Relaxed structures from a DFT study of these cases:
- an N vacancy with added H near the interface of Si2N2O on Si(001)
- an N vacancy near the interface of Si2N2O on Si(001)

They can include metastable forms and reference structures, such as a clean host or a free molecule. Learned potentials proposed many of the starting structures, and made any amorphous part.

A periodic cell (H9N49O25Si161, charge +2), relaxed in HSE06:
244
Lattice="11.5491 0 0 0 11.5491 0 -0.0578 0.2343 28.0609" pbc="T T T"
O 7.365 7.522 0.09
N 11.322 0.232 0.174
N 3.505 3.331 0.381
Si 9.501 3.914 0.727
Si 6.544 11.495 0.679
Si 1.378 0.331 0.902
Si 5.104 3.698 0.943
Si 5.907 7.641 0.872
Si 1.359 7.763 0.917
Si 9.7 0.1 0.99
Si 10.473 7.806 1.011
Si 2.08 4.018 1.16
Si 1.888 9.804 2.046
Si 5.815 1.808 2.122
Si 9.622 5.867 2.093
Si 5.962 9.653 2.104
Si 5.594 5.715 2.191
Si 9.525 2.062 2.254
Si 9.753 9.677 2.261
Si 1.668 2.079 2.423
Si 1.92 5.98 2.375
Si 3.892 9.756 3.378
Si 3.804 1.91 3.49
Si 7.643 5.809 3.455
Si 7.626 1.987 3.599
Si 11.47 5.771 3.605
Si 7.782 9.616 3.576
Si 0.086 9.743 3.624
Si 3.829 5.929 3.691
Si 11.353 2.039 3.75
Si 3.827 3.877 4.866
Si 7.664 3.933 4.903
Si 7.674 7.699 4.915
Si 11.522 7.759 4.919
Si 3.857 7.896 4.914
Si 3.819 11.588 4.888
Si 7.692 11.576 4.914
Si 11.502 0.071 5.018
Si 11.467 3.943 5.055
Si 5.733 3.93 6.25
Si 1.916 0.064 6.296
Si 5.748 0.052 6.254
Si 1.921 3.888 6.269
Si 9.531 3.929 6.343
Si 9.592 7.74 6.299
Si 1.913 7.778 6.269
Si 5.758 7.795 6.297
Si 9.567 11.586 6.339
Si 1.908 1.989 7.649
Si 5.747 2 7.605
Si 1.924 5.82 7.609
Si 5.72 5.835 7.634
Si 9.564 1.986 7.668
Si 9.568 5.832 7.694
Si 1.884 9.688 7.652
Si 5.748 9.714 7.659
Si 9.561 9.663 7.684
Si 3.833 2.01 8.986
Si 7.637 1.992 9.014
Si 11.514 1.988 8.992
Si -0.006 5.788 8.979
Si 3.807 5.807 9.008
Si 7.628 5.824 9.03
Si 3.814 9.703 9.012
Si 11.514 9.676 9.014
Si 7.64 9.704 9.05
Si -0.017 7.709 10.318
Si 3.808 7.744 10.323
Si 3.819 0.113 10.355
Si 7.636 0.097 10.4
Si 3.799 3.892 10.405
Si 7.632 3.891 10.411
Si 11.521 3.885 10.392
Si 7.621 7.753 10.365
Si 11.509 11.626 10.354
Si 9.595 7.718 11.639
Si 1.892 0.148 11.705
Si 1.899 7.741 11.681
Si 5.693 7.715 11.712
Si 9.589 11.633 11.714
Si 5.704 0.107 11.764
Si 1.877 3.874 11.799
Si 5.702 3.86 11.792
Si 9.585 3.875 11.752
Si 1.887 9.725 12.934
Si 9.535 5.841 13.048
Si 9.597 9.643 12.955
Si 5.663 9.664 12.993
Si 5.726 5.8 13.111
Si 1.908 5.85 13.092
Si 1.865 1.972 13.244
Si 5.692 1.981 13.247
Si 9.613 1.958 13.155
Si 7.634 9.544 14.212
Si 3.729 9.686 14.344
Si -0.005 9.836 14.268
Si 11.478 5.933 14.358
Si 7.701 1.93 14.52
Si 3.818 5.746 14.505
Si 7.647 5.762 14.473
Si 11.476 2.015 14.643
Si 3.76 1.924 14.694
Si 11.405 7.978 15.602
Si 7.606 11.368 15.601
Si 7.544 7.742 15.724
Si 3.787 7.782 15.708
Si 11.502 4.13 15.822
Si 7.792 3.876 15.9
Si 11.39 11.507 15.927
Si 3.745 11.396 15.951
Si 3.803 3.923 16.057
Si 1.756 7.48 16.828
Si 9.49 8.217 16.9
Si 5.808 10.689 16.931
Si 5.631 8.179 17.099
Si 9.332 11.149 17.145
Si 5.877 3.646 17.23
Si 9.708 4.414 17.315
Si 1.787 4.455 17.258
Si 1.742 11.206 17.308
O 9.275 1.009 18.018
N 1.674 6.137 17.952
N 9.141 9.608 18.03
O 1.657 9.657 18.136
N 6.056 2.19 18.281
H 10.046 3.37 18.3
Si 9.759 6.593 18.448
O 1.446 3.467 18.514
O 5.276 7.276 18.472
N 6.291 4.688 18.612
N 1.895 0.702 18.655
Si 6.121 0.502 18.763
N 8.309 7.201 19.158
Si 5.505 5.96 19.433
Si 8.837 1.475 19.497
Si 1.712 2.217 19.488
Si 6.633 3.266 19.51
H 3.094 7.879 19.544
Si 8.374 8.906 19.477
Si 1.106 6.44 19.585
N 11.097 7.109 19.55
N 4.82 11.191 19.654
Si 3.278 0.337 19.761
Si 1.405 9.508 19.786
N 7.475 0.504 19.893
N 3.36 2.048 20.007
N 8.234 3.033 19.968
N 4.096 5.148 20.004
H 7.927 6.726 19.968
O 6.887 9.418 19.966
N 2.284 7.908 20.175
O 10.125 1.196 20.445
N 2.376 10.646 20.631
Si 4.114 3.415 20.686
Si 11.012 8.467 20.659
O 5.705 3.143 20.849
N 1.337 5.335 20.798
O 6.29 6.453 20.82
Si 5.575 10.035 20.783
N 9.415 8.959 20.865
N 0.799 2.508 20.976
Si 3.001 5.483 21.261
N 4.794 8.594 21.433
Si 7.503 0.371 21.614
Si 10.825 2.096 21.611
Si 8.422 3.291 21.686
O 10.033 3.525 21.779
Si 1.341 3.904 21.83
N 3.054 3.899 21.889
Si 3.187 8.167 21.885
N 6.052 11.15 22.02
H 7.679 4.465 22.117
Si 5.985 7.436 22.105
O 0.078 8.189 22.148
Si 2.404 10.809 22.316
N 8.737 11.022 22.332
Si 8.785 9.343 22.432
N 8.043 1.8 22.499
N 3.08 6.609 22.516
O 3.627 0.213 22.624
N 7.292 8.445 22.668
O 1.07 11.435 22.903
N 2.631 9.288 23.006
Si 5.122 0.354 23.223
N 10.754 1.454 23.224
Si 9.143 0.749 23.427
N 5.152 2.063 23.383
N 0.812 4.285 23.445
H 6.039 2.538 23.48
N 5.411 6.412 23.467
H 7.032 8.642 23.635
Si 11.144 8.082 23.724
Si 0.81 1.127 23.921
O 7.955 6.059 23.871
N 10.544 6.522 23.933
N 9.807 9.17 23.864
N 2.195 2.165 23.965
Si 3.803 5.993 24.011
Si 3.867 2.627 24.327
N 3.5 4.342 24.445
Si 11.323 5.121 24.431
Si 6.543 5.971 24.633
Si 1.891 3.724 24.706
Si 2.21 9.371 24.682
Si 9.22 5.96 24.828
N 0.909 8.214 24.832
N 5.363 11.381 24.812
N 8.528 11.581 24.901
N 9.887 4.377 25.021
H 1.779 10.708 24.959
H 5.247 10.424 25.11
O 6.546 4.478 25.246
Si 9.24 10.055 25.253
N 3.232 6.819 25.406
O 0.575 0.739 25.471
O 6.455 7.132 25.771
O 3.461 9.316 25.767
N 0.72 5.516 25.853
Si 1.536 6.984 25.876
N 4.126 2.094 25.982
O 8.114 9.182 26.042
Si 5.413 0.987 26.081
N 6.864 1.959 26.14
O 8.928 6.694 26.242
N 9.794 1.752 26.316
O 10.432 10.507 26.261
Si 8.26 0.989 26.379
N 1.643 3.246 26.354
Si 9.765 3.448 26.45
Si 10.977 0.495 26.555
Si 6.879 3.622 26.615
Si 7.72 7.724 26.602
Si 3.557 7.959 26.675
Si 2.944 2.436 27.171
Si 0.806 4.421 27.276
N 8.376 3.888 27.367
N 1.991 7.671 27.394
O 5.457 11.663 27.458
O 5.788 4.218 27.599
N 10.789 4.003 27.693
O 4.723 8.019 27.744
H 10.013 8.185 27.66
O 2.404 1.016 27.801
N 8.145 0.293 28.005

A periodic cell (H9N49O25Si161, charge +1, net moment 1 μB), relaxed in HSE06:
244
Lattice="11.5491 0 0 0 11.5491 0 -0.0578 0.2343 28.0609" pbc="T T T"
O 7.347 7.498 0.089
N 11.325 0.231 0.167
N 3.505 3.333 0.38
Si 9.502 3.911 0.73
Si 6.546 11.501 0.677
Si 1.378 0.336 0.895
Si 5.104 3.7 0.941
Si 5.886 7.642 0.856
Si 1.361 7.772 0.909
Si 9.703 0.102 0.982
Si 10.475 7.804 1.008
Si 2.081 4.022 1.157
Si 1.89 9.809 2.042
Si 5.819 1.811 2.122
Si 9.624 5.866 2.092
Si 5.961 9.652 2.095
Si 5.586 5.719 2.186
Si 9.529 2.059 2.256
Si 9.755 9.677 2.254
Si 1.671 2.082 2.419
Si 1.923 5.986 2.369
Si 7.642 5.81 3.449
Si 3.895 9.755 3.374
Si 3.807 1.909 3.488
Si 7.63 1.985 3.6
Si 11.475 5.77 3.601
Si 7.783 9.613 3.568
Si 0.089 9.743 3.618
Si 11.359 2.037 3.749
Si 3.827 5.927 3.692
Si 3.832 3.875 4.866
Si 7.669 3.934 4.9
Si 7.679 7.698 4.912
Si 11.529 7.758 4.916
Si 3.863 7.895 4.913
Si 3.824 11.585 4.885
Si 7.696 11.572 4.911
Si 11.508 0.067 5.014
Si 11.475 3.942 5.053
Si 1.922 0.059 6.294
Si 1.928 3.884 6.27
Si 5.74 3.926 6.25
Si 9.538 3.927 6.341
Si 9.6 7.738 6.295
Si 1.92 7.776 6.268
Si 5.764 7.792 6.296
Si 5.752 11.596 6.252
Si 9.575 11.581 6.335
Si 1.918 1.983 7.647
Si 5.755 1.993 7.604
Si 1.935 5.817 7.608
Si 5.73 5.832 7.634
Si 9.575 1.98 7.663
Si 9.58 5.831 7.691
Si 1.893 9.685 7.652
Si 5.756 9.71 7.66
Si 9.571 9.66 7.683
Si 3.842 2.005 8.987
Si 7.649 1.978 9.008
Si 11.525 1.983 8.99
Si 0.006 5.787 8.979
Si 3.817 5.804 9.01
Si 7.642 5.822 9.028
Si 3.823 9.697 9.014
Si 7.65 9.697 9.049
Si 11.524 9.671 9.016
Si -0.001 7.705 10.321
Si 3.819 7.739 10.33
Si 3.831 0.106 10.356
Si 7.65 0.086 10.405
Si -0.012 3.881 10.389
Si 3.809 3.887 10.406
Si 7.65 3.877 10.394
Si 7.635 7.75 10.367
Si 11.523 11.622 10.355
Si 9.61 7.709 11.639
Si 1.906 0.142 11.709
Si 9.597 3.867 11.74
Si 1.912 7.733 11.693
Si 5.707 7.704 11.715
Si 9.607 11.618 11.72
Si 1.888 3.883 11.806
Si 5.726 3.856 11.774
Si 5.715 11.642 11.769
Si 1.904 9.723 12.943
Si 9.552 5.825 13.038
Si 9.63 9.629 12.965
Si 5.678 9.651 13.006
Si 9.626 1.951 13.147
Si 1.915 5.849 13.117
Si 5.738 5.782 13.103
Si 1.881 1.971 13.241
Si 5.721 1.981 13.232
Si 7.661 9.524 14.207
Si 0.025 9.788 14.296
Si 11.469 5.945 14.365
Si 3.74 9.65 14.36
Si 7.72 1.928 14.52
Si 3.849 5.752 14.505
Si 7.662 5.755 14.455
Si 11.489 2.025 14.639
Si 3.788 1.969 14.677
Si 7.655 11.357 15.585
Si 3.765 7.747 15.733
Si 7.582 7.727 15.72
Si 11.487 7.942 15.658
Si 11.507 4.135 15.819
Si 7.796 3.877 15.894
Si 3.859 11.422 15.898
Si 11.385 11.492 15.922
Si 3.797 3.943 16.081
Si 9.526 8.206 16.9
Si 5.874 10.667 16.927
Si 1.803 7.509 16.989
Si 5.646 8.15 17.062
Si 5.886 3.652 17.234
Si 9.34 11.113 17.181
Si 1.837 11.495 17.187
Si 9.708 4.403 17.301
Si 1.758 4.479 17.298
O 9.298 0.988 18.025
N 1.647 6.081 18.014
N 9.091 9.578 18.036
H 1.974 9.84 18.2
N 6.086 2.188 18.275
H 10.034 3.339 18.269
Si 9.759 6.566 18.448
O 5.328 7.255 18.433
O 1.412 3.441 18.514
N 1.949 0.765 18.647
N 6.302 4.683 18.621
Si 6.172 0.501 18.744
N 8.267 7.151 19.1
Si 5.514 5.973 19.429
Si 8.867 1.47 19.503
Si 1.728 2.256 19.534
Si 6.652 3.263 19.51
Si 8.305 8.849 19.471
Si 1.121 6.514 19.642
N 11.031 7.016 19.612
N 4.863 11.227 19.617
Si 3.344 0.39 19.744
Si 1.672 9.494 19.7
N 7.51 0.492 19.887
H 7.919 6.678 19.927
O 6.83 9.408 19.921
O 0.08 9.612 19.892
N 3.384 2.084 20.028
N 8.253 3.026 19.97
N 4.122 5.14 20.012
N 2.143 7.928 20.256
O 10.152 1.206 20.453
N 2.5 10.68 20.606
Si 4.147 3.444 20.708
Si 10.856 8.38 20.676
N 1.354 5.331 20.805
O 6.277 6.482 20.829
Si 5.542 10.029 20.764
O 5.735 3.136 20.858
N 9.253 8.812 20.918
N 0.819 2.518 21.014
Si 3.012 5.494 21.249
N 4.747 8.61 21.424
Si 7.508 0.353 21.603
Si 10.839 2.099 21.628
Si 8.43 3.278 21.689
O 10.038 3.522 21.801
Si 1.358 3.936 21.843
Si 3.1 8.155 21.781
N 3.075 3.915 21.908
N 6.04 11.156 21.998
H 7.682 4.447 22.125
Si 5.921 7.459 22.107
O -0.015 8.209 22.145
Si 2.422 10.811 22.293
N 8.732 10.994 22.334
N 8.051 1.781 22.493
N 3.076 6.619 22.502
Si 8.706 9.31 22.466
O 3.627 0.201 22.706
N 7.185 8.492 22.721
O 1.082 11.469 22.842
N 2.585 9.277 22.955
Si 5.14 0.35 23.23
N 10.753 1.443 23.235
Si 9.146 0.728 23.419
N 5.168 2.061 23.391
H 6.049 2.55 23.455
N 0.815 4.293 23.468
N 5.387 6.405 23.466
H 6.813 8.827 23.609
Si 11.106 8.081 23.719
Si 0.819 1.117 23.907
O 7.945 6.065 23.859
N 10.532 6.512 23.937
N 9.751 9.142 23.894
N 2.201 2.161 23.972
Si 3.779 6.001 23.993
Si 3.874 2.631 24.319
Si 11.318 5.124 24.45
N 3.501 4.344 24.456
Si 6.531 5.984 24.619
Si 2.195 9.358 24.623
Si 1.898 3.713 24.703
Si 9.205 5.955 24.821
N 0.886 8.215 24.815
N 5.4 11.378 24.822
H 1.767 10.696 24.911
N 8.526 11.579 24.904
N 9.877 4.374 25.03
H 5.199 10.436 25.127
O 6.554 4.495 25.251
Si 9.219 10.047 25.269
N 3.205 6.817 25.4
O 0.578 0.725 25.461
O 3.451 9.317 25.718
O 6.439 7.144 25.761
N 0.684 5.542 25.887
Si 1.513 7.001 25.872
N 4.128 2.096 25.98
Si 5.421 0.995 26.078
N 6.869 1.968 26.141
O 8.098 9.199 26.093
O 8.908 6.696 26.235
N 9.797 1.75 26.318
O 10.424 10.503 26.266
Si 8.262 0.992 26.373
N 1.64 3.257 26.356
Si 10.979 0.489 26.544
Si 9.765 3.445 26.455
Si 6.882 3.631 26.613
Si 7.702 7.724 26.598
Si 3.543 7.973 26.646
Si 2.944 2.443 27.164
Si 0.8 4.431 27.277
N 8.377 3.886 27.377
N 1.981 7.7 27.383
O 5.453 11.679 27.464
O 5.79 4.222 27.602
N 10.791 3.99 27.704
O 4.706 8.039 27.727
H 10.012 8.171 27.657
O 2.404 1.023 27.797
N 8.145 0.299 28.004

A periodic cell (H9N49O25Si161, charge +1, net moment 1 μB), relaxed in HSE06:
244
Lattice="11.5491 0 0 0 11.5491 0 -0.0578 0.2343 28.0609" pbc="T T T"
O 7.347 7.521 0.079
N 11.326 0.234 0.161
N 3.504 3.338 0.381
Si 9.501 3.91 0.73
Si 6.546 11.504 0.673
Si 5.886 7.655 0.85
Si 1.379 0.339 0.892
Si 5.104 3.703 0.943
Si 1.358 7.776 0.91
Si 9.703 0.101 0.977
Si 10.472 7.804 1.008
Si 2.079 4.023 1.161
Si 1.887 9.811 2.046
Si 5.817 1.811 2.122
Si 9.622 5.864 2.093
Si 5.96 9.657 2.097
Si 5.585 5.726 2.18
Si 9.527 2.057 2.254
Si 9.753 9.678 2.253
Si 1.669 2.081 2.42
Si 1.92 5.988 2.369
Si 7.638 5.809 3.45
Si 3.892 9.753 3.378
Si 3.805 1.905 3.49
Si 7.628 1.981 3.601
Si 11.473 5.768 3.603
Si 7.781 9.612 3.571
Si 0.085 9.74 3.622
Si 11.356 2.032 3.75
Si 3.827 5.926 3.69
Si 3.829 3.873 4.867
Si 7.665 3.93 4.902
Si 7.676 7.694 4.915
Si 11.524 7.755 4.92
Si 3.86 7.89 4.917
Si 3.82 11.582 4.889
Si 7.693 11.569 4.915
Si 11.503 0.064 5.018
Si 11.47 3.938 5.054
Si 1.917 0.053 6.298
Si 1.924 3.878 6.272
Si 5.736 3.919 6.254
Si 9.533 3.921 6.343
Si 9.595 7.73 6.302
Si 1.916 7.768 6.272
Si 5.761 7.783 6.302
Si 5.749 11.59 6.258
Si 9.57 11.575 6.34
Si 5.749 1.986 7.61
Si 1.929 5.808 7.614
Si 5.726 5.821 7.643
Si 1.912 1.977 7.652
Si 9.569 1.974 7.67
Si 9.574 5.821 7.7
Si 1.887 9.677 7.657
Si 5.751 9.702 7.665
Si 9.565 9.653 7.689
Si 3.835 1.994 8.994
Si 7.642 1.97 9.016
Si 11.519 1.973 8.998
Si 0 5.773 8.987
Si 3.811 5.791 9.018
Si 7.636 5.804 9.042
Si 3.817 9.687 9.019
Si 11.519 9.662 9.022
Si 7.644 9.687 9.056
Si -0.008 7.694 10.326
Si 3.811 7.728 10.335
Si 3.821 0.094 10.364
Si -0.018 3.867 10.402
Si 3.8 3.872 10.417
Si 7.642 3.859 10.417
Si 7.628 7.737 10.373
Si 7.642 11.626 10.411
Si 11.516 11.611 10.364
Si 9.604 7.697 11.645
Si 1.898 0.126 11.721
Si 1.904 7.722 11.698
Si 5.699 7.694 11.72
Si 9.598 11.607 11.727
Si 5.712 3.833 11.795
Si 9.595 3.842 11.762
Si 1.881 3.856 11.821
Si 5.706 11.632 11.775
Si 9.545 5.812 13.044
Si 5.665 9.642 13.008
Si 9.619 9.618 12.97
Si 1.894 9.705 12.956
Si 1.909 5.832 13.117
Si 5.727 5.771 13.109
Si 9.633 1.924 13.177
Si 1.873 1.946 13.265
Si 5.694 1.955 13.259
Si 7.647 9.519 14.21
Si 0.008 9.784 14.303
Si 11.466 5.915 14.368
Si 3.736 9.647 14.369
Si 7.708 1.908 14.523
Si 3.837 5.735 14.511
Si 7.653 5.747 14.46
Si 3.765 1.9 14.721
Si 11.495 1.954 14.687
Si 11.463 7.926 15.639
Si 7.643 11.346 15.596
Si 3.756 7.741 15.73
Si 7.56 7.722 15.723
Si 11.505 4.096 15.814
Si 7.789 3.864 15.89
Si 3.76 11.359 15.975
Si 11.44 11.423 15.998
Si 3.794 3.914 16.07
Si 9.51 8.208 16.889
Si 5.842 10.678 16.919
Si 1.779 7.565 16.983
Si 5.63 8.17 17.069
Si 5.88 3.655 17.231
Si 9.35 11.11 17.169
Si 9.705 4.389 17.292
Si 1.766 4.464 17.268
Si 1.805 11.148 17.435
O 9.297 0.99 18.015
N 1.648 6.086 17.97
N 9.092 9.573 18.037
N 6.086 2.202 18.282
H 10.033 3.344 18.281
Si 9.734 6.56 18.422
O 1.423 3.496 18.541
O 5.286 7.289 18.465
N 1.988 0.809 18.646
N 6.296 4.7 18.614
Si 6.178 0.511 18.737
N 8.26 7.149 19.109
Si 5.528 5.988 19.433
Si 1.661 9.656 19.45
Si 8.872 1.481 19.49
Si 1.749 2.271 19.515
Si 6.654 3.281 19.509
H 3.101 7.786 19.515
Si 8.312 8.851 19.466
Si 1.073 6.441 19.568
N 11.024 7.011 19.588
N 4.875 11.252 19.628
Si 3.352 0.424 19.748
N 7.517 0.505 19.884
O 6.844 9.418 19.934
O 0.117 9.578 19.914
N 3.401 2.119 20.047
N 8.254 3.038 19.965
N 4.119 5.187 20.02
H 7.939 6.681 19.95
N 2.278 7.965 20.103
O 10.159 1.224 20.441
N 2.506 10.681 20.574
Si 4.152 3.477 20.715
Si 10.866 8.368 20.666
N 1.351 5.37 20.811
O 6.292 6.494 20.834
Si 5.559 10.062 20.761
O 5.743 3.189 20.865
N 9.269 8.808 20.914
N 0.829 2.542 21.005
Si 3.009 5.525 21.259
N 4.767 8.629 21.421
Si 7.519 0.369 21.598
Si 10.85 2.118 21.614
Si 8.438 3.291 21.683
O 10.045 3.539 21.79
Si 1.36 3.948 21.843
Si 3.143 8.212 21.823
N 3.076 3.953 21.913
N 6.056 11.17 22.007
H 7.694 4.461 22.122
Si 5.944 7.47 22.111
O 0.031 8.16 22.116
Si 2.411 10.838 22.248
N 8.748 11.008 22.319
N 8.059 1.795 22.489
N 3.071 6.663 22.5
Si 8.723 9.325 22.454
O 3.63 0.208 22.676
N 7.204 8.503 22.724
O 1.085 11.492 22.829
N 2.569 9.314 22.95
Si 5.135 0.365 23.22
N 10.76 1.465 23.225
Si 9.157 0.741 23.41
N 5.166 2.076 23.383
H 6.05 2.56 23.447
N 0.821 4.311 23.465
N 5.388 6.42 23.463
H 6.843 8.829 23.62
Si 11.123 8.072 23.695
Si 0.824 1.138 23.897
O 7.942 6.067 23.856
N 10.529 6.515 23.931
N 9.783 9.153 23.866
N 2.208 2.18 23.964
Si 3.781 6.019 23.996
Si 3.879 2.647 24.318
Si 11.318 5.131 24.45
N 3.505 4.363 24.455
Si 6.529 5.99 24.62
Si 2.177 9.382 24.624
Si 1.902 3.729 24.704
Si 9.203 5.957 24.817
N 0.893 8.212 24.799
N 5.386 11.39 24.813
H 1.724 10.706 24.922
N 8.538 11.58 24.891
N 9.879 4.377 25.026
H 5.187 10.448 25.116
Si 9.243 10.052 25.249
O 6.551 4.502 25.251
N 3.21 6.83 25.403
O 0.582 0.751 25.452
O 3.44 9.334 25.707
O 6.441 7.155 25.756
N 0.686 5.549 25.886
Si 1.516 7.007 25.871
N 4.131 2.109 25.978
Si 5.42 1.002 26.074
N 6.872 1.969 26.13
O 8.121 9.197 26.065
O 8.906 6.692 26.233
O 10.445 10.509 26.247
N 9.797 1.753 26.312
Si 8.264 0.991 26.364
N 1.644 3.267 26.353
Si 10.986 0.498 26.537
Si 9.765 3.448 26.452
Si 6.883 3.632 26.61
Si 7.709 7.733 26.59
Si 3.539 7.994 26.644
Si 2.945 2.45 27.164
Si 0.8 4.435 27.279
N 8.377 3.888 27.373
N 1.978 7.717 27.378
O 5.454 11.684 27.457
O 5.789 4.216 27.6
N 10.79 3.993 27.7
O 4.706 8.062 27.719
H 10.011 8.171 27.656
O 2.403 1.028 27.792
N 8.145 0.298 27.995

A periodic cell (H9N49O25Si161), relaxed in HSE06:
244
Lattice="11.5491 0 0 0 11.5491 0 -0.0578 0.2343 28.0609" pbc="T T T"
N 11.345 0.213 0.147
O 7.347 7.473 0.104
N 3.519 3.34 0.359
Si 9.515 3.889 0.721
Si 6.547 11.493 0.661
Si 5.871 7.659 0.829
Si 1.39 0.342 0.888
Si 5.114 3.7 0.933
Si 1.39 7.789 0.874
Si 9.723 0.1 0.974
Si 10.495 7.815 1
Si 2.093 4.025 1.138
Si 1.9 9.822 2.042
Si 5.821 1.817 2.121
Si 9.632 5.871 2.075
Si 5.964 9.662 2.093
Si 5.574 5.738 2.169
Si 9.541 2.059 2.261
Si 1.928 6 2.346
Si 9.771 9.687 2.257
Si 1.677 2.098 2.414
Si 7.642 5.843 3.435
Si 3.901 9.786 3.38
Si 3.811 1.938 3.495
Si 7.634 2.009 3.602
Si 11.48 5.802 3.596
Si 7.79 9.643 3.569
Si 0.099 9.773 3.627
Si 3.825 5.955 3.686
Si 11.369 2.07 3.757
Si 3.83 0.072 4.898
Si 7.7 0.056 4.923
Si 3.834 3.913 4.876
Si 7.671 3.972 4.901
Si 7.684 7.731 4.914
Si 11.533 7.791 4.924
Si 3.864 7.926 4.913
Si 11.514 0.104 5.028
Si 11.477 3.983 5.063
Si 1.928 0.109 6.311
Si 5.758 0.099 6.271
Si 1.931 3.936 6.286
Si 5.744 3.981 6.265
Si 1.925 7.823 6.278
Si 5.765 7.844 6.299
Si 9.602 7.786 6.309
Si 9.577 0.084 6.355
Si 9.537 3.984 6.358
Si 5.759 2.053 7.628
Si 1.94 5.875 7.628
Si 1.922 2.038 7.667
Si 9.572 2.04 7.691
Si 5.729 5.897 7.651
Si 9.579 5.892 7.723
Si 1.898 9.736 7.668
Si 9.572 9.713 7.706
Si 5.756 9.761 7.676
Si -0.019 2.05 9.015
Si 3.845 2.073 9.016
Si 0.017 5.86 9.008
Si 3.82 5.879 9.038
Si -0.018 9.735 9.037
Si 3.824 9.762 9.037
Si 7.645 2.06 9.051
Si 7.63 5.914 9.061
Si 7.646 9.767 9.074
Si -0.016 0.139 10.38
Si 3.831 0.173 10.387
Si 7.64 0.155 10.438
Si -0.001 3.954 10.417
Si 3.808 3.964 10.435
Si 7.628 3.981 10.432
Si 0.015 7.782 10.361
Si 3.818 7.816 10.368
Si 7.626 7.843 10.424
Si 9.61 0.151 11.734
Si 9.594 3.994 11.745
Si 9.624 7.812 11.677
Si 1.912 0.22 11.75
Si 5.703 0.168 11.817
Si 1.898 3.964 11.848
Si 5.704 3.951 11.834
Si 1.924 7.835 11.753
Si 5.686 7.814 11.782
Si 9.662 9.732 13.015
Si 1.929 9.826 13.029
Si 9.603 2.071 13.107
Si 9.584 5.938 13.086
Si 5.636 9.756 13.109
Si 1.92 5.939 13.162
Si 5.707 5.889 13.168
Si 1.892 2.052 13.286
Si 5.682 2.056 13.281
Si 7.673 9.577 14.224
Si 11.498 6.112 14.439
Si 0.051 9.946 14.382
Si 7.718 1.983 14.504
Si 7.669 5.822 14.468
Si 3.709 9.82 14.543
Si 11.44 2.194 14.583
Si 3.819 5.883 14.6
Si 3.778 2.017 14.785
Si 7.672 11.415 15.582
Si 7.617 7.777 15.744
Si -0.025 4.256 15.83
Si 0.032 8.112 15.765
Si 11.35 0.217 15.892
Si 7.805 3.921 15.877
Si 3.715 7.883 15.859
Si 3.798 4.026 16.125
Si 3.899 11.563 16.195
Si 9.575 8.263 16.921
Si 5.951 10.653 16.923
Si 5.675 8.15 17.087
Si 5.912 3.625 17.222
Si 9.349 11.181 17.156
Si 9.7 4.439 17.287
Si 1.767 4.616 17.336
Si 1.821 7.857 17.31
N 2.901 11.614 17.654
Si 1.179 0.4 17.777
O 9.29 1.041 18.037
N 1.647 6.222 18.046
N 9.12 9.635 18.039
N 6.144 2.126 18.222
H 9.998 3.374 18.266
Si 9.763 6.569 18.438
O 5.346 7.197 18.425
H 0.564 10.772 18.43
O 1.406 3.589 18.558
N 6.312 4.623 18.632
Si 6.256 0.436 18.74
N 8.263 7.173 19.048
Si 3.432 0.199 19.335
Si 1.473 2.207 19.414
Si 5.476 5.894 19.409
Si 1.661 9.239 19.446
Si 8.856 1.461 19.529
Si 6.61 3.185 19.505
Si 8.341 8.858 19.462
N 4.977 11.18 19.635
N 3.175 1.904 19.724
Si 1.107 6.446 19.701
N 10.996 6.897 19.665
H 7.861 6.691 19.845
N 7.553 0.436 19.911
N 4.067 5.034 19.919
O 6.862 9.353 19.942
O 0.115 9.45 19.943
N 8.2 2.991 20.028
N 2.446 10.614 20.247
N 2.152 7.79 20.302
O 10.122 1.176 20.484
Si 3.987 3.249 20.488
O 5.566 2.927 20.734
Si 10.852 8.273 20.705
O 6.235 6.386 20.821
Si 5.574 9.975 20.769
N 1.342 5.273 20.854
N 9.263 8.757 20.924
N 0.728 2.502 20.992
Si 3.028 5.374 21.223
N 4.76 8.548 21.413
Si 7.529 0.277 21.622
Si 10.791 2.07 21.663
Si 8.371 3.216 21.743
Si 3.105 8.052 21.736
N 3.05 3.746 21.799
Si 1.334 3.863 21.823
O 9.969 3.479 21.881
Si 2.398 10.77 21.985
N 6.087 11.056 22.031
Si 5.924 7.392 22.092
H 7.552 4.336 22.188
O -0.027 8.087 22.166
N 8.76 10.926 22.349
O 3.64 11.661 22.447
N 8.039 1.704 22.531
N 3.129 6.513 22.48
Si 8.716 9.241 22.469
O 1.113 11.468 22.649
N 7.204 8.405 22.72
N 2.535 9.265 22.781
Si 5.084 0.269 23.156
N 10.758 1.367 23.248
Si 9.152 0.656 23.437
N 5.166 1.971 23.36
H 6.06 2.438 23.368
N 0.821 4.217 23.474
N 5.415 6.353 23.477
H 6.827 8.726 23.611
Si 11.114 8.017 23.728
Si 0.85 1.006 23.839
O 7.976 6.006 23.89
N 9.76 9.077 23.908
N 2.232 2.054 23.957
Si 3.806 5.928 23.981
N 10.547 6.455 23.974
Si 3.902 2.568 24.284
N 3.506 4.265 24.391
Si 11.346 5.072 24.469
Si 2.215 9.34 24.464
Si 6.552 5.927 24.626
Si 1.916 3.605 24.66
N 0.94 8.18 24.759
H 1.814 10.68 24.774
N 5.284 11.333 24.779
Si 9.23 5.893 24.859
N 8.523 11.506 24.919
N 9.907 4.314 25.049
H 5.091 10.394 25.097
O 6.56 4.431 25.246
Si 9.227 9.981 25.278
O 0.588 0.621 25.406
N 3.233 6.731 25.407
O 3.479 9.247 25.555
O 6.456 7.07 25.785
N 0.67 5.55 25.916
Si 1.54 6.982 25.855
Si 5.416 0.948 26.036
N 4.152 2.084 25.969
N 6.879 1.91 26.118
O 8.106 9.136 26.102
N 9.816 1.688 26.3
N 1.648 3.232 26.33
O 8.924 6.631 26.275
O 10.431 10.442 26.278
Si 8.273 0.94 26.368
Si 11.002 0.428 26.516
Si 9.79 3.378 26.461
Si 6.896 3.571 26.603
Si 7.714 7.664 26.615
Si 3.57 7.967 26.576
Si 2.965 2.44 27.145
Si 0.81 4.41 27.26
N 2.014 7.734 27.345
N 8.394 3.817 27.373
O 5.474 11.638 27.432
O 5.826 4.187 27.604
N 10.812 3.934 27.71
O 4.729 8.098 27.666
H 10.008 8.193 27.658
O 2.424 1.026 27.796
N 8.155 0.283 28.011
